TiAu₄Zn₃ (space group P4/mmm), Cd atom occupying an Au lattice site, site fraction 1/16 | optB88-vdW (remark: doubtful: it includes the strain energy of another functional's geometry) | energy of substitution 0.52 eV
WZnAl2 (space group I4/mmm), Ge substituting for Al, 1 in 18 | r²SCAN | energy of substitution 0.91 eV
Pb4Sn2S3Te3 (space group P3m1), Ga substituting for Sn (next to 3 S and 3 Te), 1 in 6 | r²SCAN | energy of substitution 0.52 eV
C15 YCo₂, Lu atom occupying an Y lattice site, site fraction 1/8 | r²SCAN | energy of substitution -0.29 eV